Simulation summary

IrW3Ti4Si8 in Pm by PBEsol -> minimum first-shell distance around Ir 2.476 Å, longest Ir–X distance (X = first-shell neighbor) 2.595 Å
Ni6Ir2GeSi7 in Pm by r2SCAN -> minimum first-shell distance around Ir 2.332 Å, longest Ir–X distance (X = first-shell neighbor) 2.893 Å
IrPt2PdSi4 in Pm by PBE -> minimum first-shell distance around Ir 2.417 Å, longest Ir–X distance (X = first-shell neighbor) 2.959 Å
IrRuO4 in Cmmm, (010) in-plane biaxial strain of -2.4%, no out-of-plane cell relaxation by r2SCAN (remark: doubtful) -> minimum first-shell distance around Ir 1.955 Å